DFT results

| compound | space group | theory | calculated band-gap energy [eV] | measured |
|---|---|---|---|---|
| Al<sub>3</sub>Mn<sub>13</sub>Ti<sub>8</sub> | No. 12 | DFT-r2SCAN | 0.00 | - |
| Ga<sub>3</sub>Br<sub>5</sub> | No. 8 | r²SCAN+rVV10 | 2.34 | - |
| AlCd<sub>2</sub>LiTe<sub>4</sub> | No. 82 | DFT-HSE06 | 2.31 | - |
| Fe<sub>3</sub>Mn<sub>2</sub>Ge<sub>3</sub> | No. 63 | DFT-r2SCAN | 0.00 | - |
| Al<sub>2</sub>BeAs<sub>2</sub>Te | No. 156 | r²SCAN+rVV10 | 1.80 | - |
| La2Re2O7 | Cmc21 | DFT-HSE06 | 2.44 | - |
| Mn<sub>3</sub>Ba<sub>4</sub>O<sub>10</sub> | No. 64 | DFT-r2SCAN | 2.24 | - |
| GaCuSrN<sub>2</sub> | No. 156 | DFT-HSE06 | 0.00 | - |
| ZnO | F-43m | DFT-HSE06 | 2.41 | band gap 3.27 eV (zinc blende) |
| Ti<sub>2</sub>C | No. 227 | DFT-r2SCAN | 0.00 | - |
| WO<sub>3</sub> | No. 173 | r²SCAN+rVV10 | 2.35 | WO3 (P21/c): band gap 2.75 eV (crystalline) |
| Fe<sub>2</sub>B<sub>7</sub> | No. 55 | DFT-r2SCAN | 0.00 | - |
| Sr<sub>6</sub>O<sub>14</sub> | No. 12 | DFT-r2SCAN | 0.63 | - |
| LaTiAs2 | Fd-3m | r²SCAN+rVV10 | 0.00 | - |
| ZnHfRuO6 | Pna21 | DFT-r2SCAN | 0.15 | - |
| CuCaO<sub>2</sub> | No. 141 | r²SCAN+U | 2.03 | CuCaO2 (P4/mmm): band gap 1.5 eV |